Computed values

formula & system & functional & remark & result \\
\hline
bare Co(0001) surface & reaction Si(nPr)(OMe)3 → Si(nPr)(OMe)2* + OMe* (Si(nPr)(OMe)3 = trimethoxy(propyl)silane), lateral cell area: 1.47 nm² & RPBE//r²SCAN+rVV10 & not checked against measurements & ΔE_r for forming the adsorbed products from the non-interacting reactants, with the surface annealed 0.81 eV \\
bare cubic TaN(100), distorted & reaction [C2H6N]* + HfCl4 → Cl* + [C2H6N]HfCl3 at a full inhibitor layer of bis(dimethylamino)dimethylsilane (bound by SiMe2(NMe2)2 → SiC4H12N* + C2H6N*; 1.3 per nm²), lateral cell area: 1.54 nm² & r²SCAN+rVV10 & not checked against measurements; its electronic state is in doubt; the ideal slab's distortion is peculiar to this cell & overall energy change of reaction from isolated reactants to isolated products -0.36 eV \\
dried a-SiO2 with strained, exposed Si sites and 1.4 free OH/nm² & reaction Ru(EtCp)2 → RuC14H17* + H* (Ru(EtCp)2 = bis(ethylcyclopentadienyl)ruthenium) at a full inhibitor layer of aniline (bound by aniline → C6H6N* + H*; 1.4 per nm²), less one molecule per cell,, lateral cell area: 1.45 nm² & rev-vdW-DF2//r²SCAN+rVV10 & not checked against measurements; one patch of a glass that a learned potential made; the slab has a lower form & ΔE_rxn (separated reactants → adsorbed products) -1.95 eV \\
a-HfO2 with 6.7 F/nm² & reaction F* + Hf(NMe2)4 → NMe2* + HfF(NMe2)3 (Hf(NMe2)4 = tetrakis(dimethylamido)hafnium), lateral cell area: 1.19 nm² & HSE06-D3(BJ)//r²SCAN+rVV10 & not checked against measurements; one patch of a glass that a learned potential made; the slab has a lower form & ΔE_rxn (separated reactants → adsorbed products) -2.42 eV; overall energy change of reaction from isolated reactants to isolated products -0.24 eV; by-product desorption energy 2.18 eV \\
non-crystalline RuO2 skin on Ru(0001) carrying 3.8 OH groups per nm² (native oxide of ruthenium, modelled) & reaction O-H* + HfCpCl3 → O-Hf(C5H5)Cl2* + HCl (HfCpCl3 = trichloro(cyclopentadienyl)hafnium), lateral cell area: 1.57 nm² & optB88-vdW//r²SCAN+rVV10 & not checked against measurements; its electronic state is in doubt; one patch of a glass that a learned potential made; other bonds change too & overall energy change of reaction from isolated reactants to isolated products -0.37 eV \\
bare W(110) surface & reaction MoCp2H2 → C10H11Mo* + H* (by C-H scission; MoCp2H2 = bis(cyclopentadienyl)dihydridomolybdenum) at a full inhibitor layer of aniline (bound by aniline → C6H6N* + ½ H2; 2.7 per nm²), lateral cell area: 1.48 nm² & optB88-vdW//r²SCAN+rVV10 & not checked against measurements; the inhibitors move aside, over an unknown barrier & ΔE_rxn (separated reactants → adsorbed products) -0.17 eV \\
bare Cu(111) & reaction Ta(NtBu)(NMe2)3 → C10H26N4Ta* + H* (by C-H scission; Ta(NtBu)(NMe2)3 = (tert-butylimido)tris(dimethylamido)tantalum), 1.48 nm² cell & rev-vdW-DF2//r²SCAN+rVV10 & not checked against measurements & ΔE_r for forming the adsorbed products from the non-interacting reactants, with the surface annealed -0.84 eV \\
NH-covered TiN(111) with one group on every site that the next nitrogen layer would occupy & reaction N-H* + Hf(OtBu)4 → N-Hf(OtBu)3* + tBuOH (Hf(OtBu)4 = tetrakis(tert-butoxo)hafnium), lateral cell area: 1.47 nm² & r²SCAN+rVV10 & not checked against measurements & overall energy change of reaction from isolated reactants to isolated products -0.70 eV \\
Si(100)(2×1) saturated with one OH/H pair per dimer (all OH on one side of the row) & reaction Si-H* + RuCp2 → Si-Ru(C5H5)* + CpH (with further changes of bonds; RuCp2 = bis(cyclopentadienyl)ruthenium), lateral cell area: 1.18 nm² & r²SCAN+rVV10 & not checked against measurements; the gaseous product is hardly bound there & ΔE_rxn (separated reactants → adsorbed products) 1.37 eV \\
a-Si3N4 with 4.3 F/nm² and 4.3 NH/nm² & reaction Hf(OtBu)4 → Hf(OtBu)3* + OtBu* (opening one of the surface's Si-N bonds; Hf(OtBu)4 = tetrakis(tert-butoxo)hafnium), lateral cell area: 1.16 nm² & rev-vdW-DF2//r²SCAN+rVV10 & not checked against measurements; its edge-sharing tetrahedra may be unusually reactive; one patch of a glass that a learned potential made; the slab has a lower form & ΔE_rxn (separated reactants → adsorbed products) -0.73 eV \\
amorphous WO3 with 4.1 OH per nm² (a model of tungsten's native oxide), carrying the product of O-H* + Ru(dmbd)(CO)3 → O-Ru(CO)3(dmbd·H)* & reaction Ru(CO)3(dmbd·H)* + H2 → Ru(CO)2(dmbd·H)(H2)* + CO, lateral cell area: 1.46 nm² & ωB97M-V//r²SCAN+rVV10 & not checked against measurements; one patch of a glass that a learned potential made & ΔE_rxn (separated reactants → adsorbed products) 0.52 eV; overall energy change of reaction from isolated reactants to isolated products 0.74 eV; by-product desorption energy 0.22 eV \\
bare NiAl(110) & reaction MoO2Cl2 → MoOCl2* + O* at a full inhibitor layer of butanethiol (bound by BuSH → C4H9S* + ½ H2; 6.5 per nm²), less one molecule per cell,, 0.92 nm² cell & optB88-vdW//r²SCAN+rVV10 & not checked against measurements; the inhibitors move aside, over an unknown barrier; the reference layer relaxed to a lower form & ΔE_rxn (separated reactants → adsorbed products) -2.45 eV \\
amorphous Si2N2O functionalized with NH2 at 1.7/nm², OH at 3.4/nm² and NH at 3.4/nm² & reaction N-H* + Hf(MeCp)2Me(OMe) → N-Hf(MeCp)2Me* + MeOH (Hf(MeCp)2Me(OMe) = methoxo(methyl)bis(methylcyclopentadienyl)hafnium), lateral cell area: 1.18 nm² & ωB97M-V//r²SCAN+rVV10 & not checked against measurements; its edge-sharing tetrahedra may be unusually reactive; one patch of a glass that a learned potential made; the slab has a lower form & ΔE_rxn (separated reactants → adsorbed products) -0.58 eV; overall energy change of reaction from isolated reactants to isolated products 0.16 eV; by-product desorption energy 0.74 eV \\
wurtzite CoO(0001) with 5.7 bridging OH per nm² (a model of cobalt's native oxide), carrying the product of MoOF4 → MoOF3* + F* & reaction MoOF3* + H2 → MoHOF2* + HF, lateral cell area: 1.40 nm² & rev-vdW-DF2//r²SCAN+rVV10 & not checked against measurements; its electronic state is in doubt; the precursor's own reaction is doubtful; this method nearly closes the oxide's gap & ΔE_rxn (separated reactants → adsorbed products) 1.13 eV; by-product desorption energy 0.36 eV \\
amorphous MoO3 with 4.1 OH/nm² (model of the native oxide on Mo) & reaction O-H* + Mo(MeCp)(CO)2(NO) → O-Mo(CO)2(NO)* + MeCpH (Mo(MeCp)(CO)2(NO) = dicarbonyl(methylcyclopentadienyl)(nitrosyl)molybdenum), lateral cell area: 1.46 nm² & optB88-vdW//r²SCAN+rVV10 & not checked against measurements; a structure isn't fully relaxed; one patch of a glass that a learned potential made & overall energy change of reaction from isolated reactants to isolated products -0.15 eV; by-product desorption energy 1.01 eV \\
clean tungsten-terminated WC(0001) & reaction HfCp(NMe2)3 → C11H22HfN3* + H* (by C-H scission; HfCp(NMe2)3 = (cyclopentadienyl)tris(dimethylamido)hafnium), lateral cell area: 0.88 nm² & optB88-vdW//r²SCAN+rVV10 & not checked against measurements & ΔE_rxn (separated reactants → adsorbed products) -4.42 eV \\
bare Pt(111) & reaction MoCl5 → MoCl4* + Cl* at a full inhibitor layer of pyridine (bound by pyridine → C5H4N* + ½ H2; 4.2 per nm²), 1.67 nm² cell & r²SCAN+rVV10 & not checked against measurements; a product has no bond to the surface, and might desorb & ΔE_rxn (separated reactants → adsorbed products) -1.50 eV \\
bare Mo(110) & reaction Mo(CO)6 → Mo(CO)6* (between the inhibitors) at a full inhibitor layer of iodoethane (bound by EtI → C2H5* + I*; 2.6 per nm²), 1.54 nm² cell & r²SCAN+rVV10 & not checked against measurements; the inhibitors move aside, over an unknown barrier & ΔE_rxn (separated reactants → adsorbed products) -2.69 eV \\
non-crystalline Al2O3 with 7.2 surface OH groups per square nanometer & reaction O-H* + WOCl4 → O-WOCl3* + HCl at a full inhibitor layer of aniline (bound by aniline + OH* → C6H6N* + H2O; 4.5 per nm²), less one molecule per cell,, lateral cell area: 1.11 nm² & r²SCAN+rVV10 & not checked against measurements; one patch of a glass that a learned potential made; the slab has a lower form & overall energy change of reaction from isolated reactants to isolated products 0.97 eV \\
chlorine-passivated Si0.5Ge0.5(100)-(2×1) surface with a single Cl on every dimer atom & reaction Cl* + PH2(tBu) → H* + PH(tBu)Cl (PH2(tBu) = (tert-butyl)phosphine), lateral cell area: 1.22 nm² & optB88-vdW//r²SCAN+rVV10 & not checked against measurements; one random arrangement of the alloy & ΔE_rxn (separated reactants → adsorbed products) -0.13 eV; overall energy change of reaction from isolated reactants to isolated products 0.44 eV; by-product desorption energy 0.57 eV \\
bare Ru(0001) surface & reaction Hf(NMe2)4 → C8H23HfN4* + H* (by C-H scission; Hf(NMe2)4 = tetrakis(dimethylamido)hafnium) at a full inhibitor layer of phenol (bound by phenol → C6H5O* + ½ H2; 2.5 per nm²), less one molecule per cell,, lateral cell area: 1.57 nm² & optB88-vdW//r²SCAN+rVV10 & not checked against measurements & ΔE_rxn (separated reactants → adsorbed products) -1.05 eV \\
AlN(0001), with NH2 on three in four of the top Al atoms and NH3 on the rest, carrying the product of RuCpEt(CO)2 → Ru(C5H5)Et(CO)* + CO & reaction Ru(C5H5)Et(CO)* + H2 → RuH(C5H5)(CO)* + C2H6, 1.00 nm² cell & optB88-vdW//r²SCAN+rVV10 & not checked against measurements; other bonds change too; the gaseous product is hardly bound there; the polar slab has an unscreened field; the precursor's own reaction is doubtful & ΔE_rxn (separated reactants → adsorbed products) -0.49 eV \\